Simulation summary

formula & space group & case & method & remark & E_f [eV] \\
\hline
trigonal Mo4S2SeTe5 & P3m1 & neutral Mo vacancy defect (Vac_Mo) (site 2 of 4), vs. pure elements, 36 atoms/cell & DFT-LDA & doubtful: it includes the strain energy of another functional's geometry & 3.53 \\